| compound | case | method | remark | nearest-neighbor distance from adsorbate Ti to surface Ti [Å] | shortest adsorbate-to-substrate Ti–Al bond distance [Å] | shortest adsorbate-to-substrate F–Al bond distance [Å] | longest intra-adsorbate Ti-F bond length [Å] |
|---|---|---|---|---|---|---|---|
| TiF4 on C2H5-covered, Al-terminated Al3Ti(110) (C2H5 coverage 5.7 nm⁻²) | in-plane cell area 1.4 nm² | rev-vdW-DF2 | the surface itself rearranges; the layer rearranges into a higher form than its reference, and a lower one may exist; an adsorbed state may be short-lived | 2.58 | 2.78 | 1.85 | 1.99 |